We ran r²SCAN on the neutral calcium self-interstitial in CaIn2Bi (space group P4/mmm) (32-site supercell) and found that its largest displacement magnitude among host-lattice atoms is 0.625 Å.